Calculated properties

| Compound | Symmetry | Method | Result | experiment |
|---|---|---|---|---|
| In3Ni2Y | Cmcm, no. 63 | r2SCAN meta-GGA | partial DOS of Y 4d states at EF per eV and Y atom 0.64; partial DOS of Ni 3d states at EF per eV and Ni atom 0.65; partial DOS of In 5s states at EF per eV and In atom 0.052; partial DOS of In 5p states at EF per eV and In atom 0.28 | - |
| PbTe | P6_3/mmc, no. 194 | r²SCAN+rVV10 | me* in the ab plane 0.28 mₑ; me* along c 0.066 mₑ | PbTe (halite, Fm-3m): electron mass = 0.21 m_e (density-of-states) |